Simulation summary

With r2SCAN meta-GGA, we obtain for the 121Sb Mössbauer spectrum of Ba8Sb [I4/mmm] a Sb Mössbauer isomer shift with respect to InSb of 0.59 mm/s, a Sb Mössbauer quadrupole coupling constant e²qQ of 6.58 mm/s, a principal component of the electric field gradient at the antimony site of -15.0 ×10²¹ V/m² and an asymmetry parameter of the electric field gradient at Sb of 0.07. Calculations on ZrSnSeS3 [No. 31] with r²SCAN+rVV10 yield a G of 18.9 GPa, an E-modulus of 47.7 GPa, a Poisson's ratio ν of 0.26, a D_calc of 4.41 g/cm3, a B of 25.4 GPa and a Ranganathan–Ostoja-Starzewski anisotropy index of 4.8. Calculations on Fr3P [P63/mmc] with r²SCAN+rVV10 yield an interband ε2 at 3 eV of 6.5 and an interband ε2 at 5 eV of 2.6. Calculations on DyNiAl [No. 189] with r2SCAN meta-GGA yield a plasma energy ħω_p of 3.79 eV, a root mean square (RMS) electron velocity on the Fermi surface of 3.50 ×10⁵ m/s, a ρ·λ of 13.0 ×10⁻¹⁶ Ω m², an ωp,min of 2.85 eV, a largest principal value of ωp of 5.18 eV and a resistivity–mean free path product along the best axis of 7.32 ×10⁻¹⁶ Ω m². Calculations on Rb2SrNb6Cl18 [No. 148] with r²SCAN+rVV10 yield a principal component of the electric field gradient at the rubidium site of 2.02 ×10²¹ V/m², an asymmetry parameter of the electric field gradient at Rb of 0.00, a size of the Rb NMR quadrupolar coupling CQ of 6.51 MHz, a max. NQR freq. (Rb) of 3.26 MHz, a principal component of the electric field gradient at the strontium site of -0.26 ×10²¹ V/m² and an asymmetry parameter of the electric field gradient at Sr of 0.00. With r2SCAN meta-GGA, we obtain for Ti3Co4Al [No. 123] an incompressibility of 169 GPa. With r2SCAN meta-GGA, we obtain for ScAu2Zn2Ga2 [No. 166] a G of 30.8 GPa, an E-modulus of 84.1 GPa, a Poisson's ratio ν of 0.37, a D_calc of 9.71 g/cm3, a B of 103 GPa and a Ranganathan–Ostoja-Starzewski anisotropy index of 1.9. With r²SCAN+rVV10, we obtain for Ag2MnGeTe4 [I-42m] an avg. Bader vol. (Ag) of 24.8 Å^3, an avg. Bader vol. (Mn) of 17.9 Å^3, an avg. Bader vol. (Ge) of 20.9 Å^3 and an avg. Bader vol. (Te) of 39.4 Å^3.